A sheet of VPt3S2Se6 was studied in HSE06, where its electron affinity equals 4.83 eV.

Within PBEsol, the (100) surface of In2GaAl2As5 [C2] (18.5 Å film) is found to have an electron affinity of 3.83 eV.

The (11-20) surface of AgAlSe2 [P3m1] (3.7 Å film) was studied in HSE06, where its electron affinity equals 3.07 eV.

Within r²SCAN+rVV10, a sheet of rhombohedral CrCl3 [R-3] (2 layers) is found to have an electron affinity of 4.94 eV.

the InTe(101) surface [I4/mcm] (10.8 Å thin film) was studied in HSE06, where its electron affinity equals 4.11 eV.

Within r²SCAN+SOC, the CuGeAsS(11-20) surface [R3m] (7.6 Å thin film) is found to have an electron affinity of 4.69 eV.

Within r2SCAN, a 2D form of SnCu2Cl6 is found to have an electron affinity of 5.03 eV.

Within HSE06, the BaSe3(001) surface [Cmcm] (11.7 Å thin film) is found to have an electron affinity of 3.54 eV.

the SnPbSe2(100) surface [P4/nmm] (6.5 Å thin film) was studied in PBEsol, where its electron affinity equals 4.09 eV.

Within HSE06, the (001) surface of ScVO3 [Pnma] (7.5 Å film) is found to have an electron affinity of 3.04 eV.

the LiN3(11-20) surface [R-3m] (4.9 Å thin film) was studied in r2SCAN, where its electron affinity equals 2.02 eV.

the Cd2MgSTe2(010) surface [Imm2] (19.9 Å thin film) was studied in r2SCAN, where its electron affinity equals 3.99 eV.